Calculated properties

Experiment gives unstrained KTaO3 (cubic perovskite, Pm-3m) a band gap of 3.65 eV (77 K, second of two analyses of same data, Faraday effect). KTaO3 in Pm-3m (+0.75% biaxial strain in the (110) plane) was studied in HSE06 hybrid DFT, where its calculated bandgap energy equals 3.44 eV.

HgGaBr4 in P-1 was studied in r²SCAN+D3(BJ), where its mass density equals 5.214 g/cm³, its mean nearest-neighbour distance equals 2.378 angstrom, its cell length a equals 6.690 angstrom, its b-axis length equals 6.773 angstrom, its lattice parameter c equals 9.791 angstrom and its average Br-site bond length (first coordination sphere) equals 2.404 angstrom.

Within DFT (PBEsol), RbAgPtF₆ in P312 (remark: doubtful) is found to have an average electron effective mass of 5.01 m₀.

Within DFT (PBEsol), HgGaAlS₃Se in P1 is found to have a transverse wave speed cT in a polycrystalline solid of 2.129 km s⁻¹ and a Debye temperature from elastic constants of 248.2 K.

Ag₃SeO₄F in P-43m was studied in DFT (PBEsol), where its bulk modulus equals 73 GPa.

CrAu₄ in I4/m was studied in HSE06 hybrid DFT (remark: not the ground state), where its calculated bandgap energy equals 0.00 eV.

Within DFT (PBEsol), L12 MnPt₃ (under biaxial strain of -1% in the (111) plane) is found to have a calculated bandgap energy of 0.00 eV.

Within rSCAN, HfIrPdIn in F-43m is found to have a mean atomic volume of 17.3 A^3/atom.